First-principles data

When Ba$_{3}$ZnInGe$_{2}$ (No. 15) is calculated with SOGGA, the electronic density of states near the Fermi level (within about 0.4 eV) is 0.633 states/eV per atom.
We ran LDA on a neutral indium vacancy in Mg$_{5}$ZnIn$_{2}$ (No. 12) (32 atoms/cell) and found that its electronic density of states near the Fermi level (within about 0.4 eV) is 0.400 states/eV per atom.
We ran LAK on a (10-10)-oriented InAl$_{2}$P$_{2}$As surface (No. 186) (10.4 Å thin film) and found that its electron affinity is 3.68 eV.
When N substituting for O (next to 2 Al and 1 Pt) in PtAlO4 (I41md) (1 in 16) is calculated with r²SCAN, the substitution energy is 4.06 eV.
When the (101) surface of Rb2TeBr6 (I4/m) (6.2 Å film) is calculated with HSE06, the E$_{vac}$ − E$_{VBM}$ is 6.65 eV.
When BaMgBi$_{2}$O$_{5}$ (No. 71) is calculated with PBEsol, the directionally averaged hole effective mass (harmonic mean) is 0.850 m_e and the highest Γ-point phonon frequency of the simulation cell is 767.6 cm-1.
We ran r²SCAN on a (11-20)-oriented Nb$_{2}$CP surface (No. 194) (6.5 Å thin film) and found that its calculated E$_{g}$ is 0.00 eV.
When a (11-20) film of FrLuSe2 (about 8 Å thick (on the ordered crystal's own axes)) is calculated with r²SCAN, the E$_{vac}$ − E$_{VBM}$ is 4.29 eV.